DFT (r2SCAN) gives alpha-Ta (at 12 gigapascals) a density of states within about 0.2 eV of the Fermi level of 1.196 states/eV per atom and a mean Fermi velocity of 6.544 10⁵ m/s.